Within ωB97M-V//r²SCAN+rVV10, the ligand transfer F* + BCl3 → Cl* + BFCl2, which hands Cl to a top Sn atom (originally bonded to 6 F; already with 1 Cl in place of as many F) on (001) SnF₄ (surface area of 1.65 nm² per cell) (remark: not checked against measurements; the product has a lower form) is found to have a ΔE (separated reactants → separated products) of 1.04 eV and an E_des of the gaseous product of 0.70 eV. Within PBEsol on HSE06 geometries, the La_Zr-F_O complex in baddeleyite (zirconium dioxide) (charge +1, spin 1/2, on the O site with 3 Zr at a mean 2.09 Å, about C1 symmetry, nucleus: F with 2 Zr at 2.10 to 2.25 Å and 1 La at 2.32 Å, part of the defect, 3.11 Å from the atom with the most spin) (remark: a lower, rearranged state exists; in a test radical the isotropic part was over 25% off the all-electron value) is found to have an isotropic ¹⁹F hyperfine coupling constant of 0.09 MHz and a ¹⁹F dipolar hyperfine coupling T (A∥ = A_iso + 2T) of 1.01 MHz. Within rev-vdW-DF2, an ordered monolayer of the thiol C11H22S (R-SH → RS* + ½ H2, R = undec-10-enyl) on unfunctionalized RuAl(110) (packing density 3.99 molecules/nm², 1 per supercell) (remark: this kind of calculation missed its lab check; r2SCAN+rVV10's magnetism here may be an artefact) is found to have a monolayer thickness d between the uppermost atoms of the uncoated substrate and of the molecules, neglecting H of 11.8 angstrom. Within r²SCAN ΔSCF, an In atom (with a share of the trapped electrons; neighbours O at 2.07, 2.24, 2.24 and 2.61 Å; nearest metal Zn at 2.80 Å; 2.66 Å from the defect) at interstitial H (charge -1; as a hydroxyl; nearest metals Zn at 2.5 Å, In at 2.7 Å, Zn at 2.7 Å, Zn at 2.8 Å and In at 3.1 Å) in amorphous In-Ga-Zn oxide (In:Ga:Zn = 2:1:3) (remark: not checked against measurements; a learned potential made the glass; metals trap two of the electrons, and in HSE06 such forms are almost never as stable as charge +1; includes a lasting rearrangement of the glass; without the cell's charged background, about 0.2 eV higher per unit of positive charge) is found to have a XPS chemical shift ΔE_b of the In 3d level relative to its mean in the defect-free film of -0.05 eV.